Calculations on CaZrPt2As2 [P63/mmc, hexagonal] with DFT-r2SCAN yield a formation energy of -1.14 eV/atom.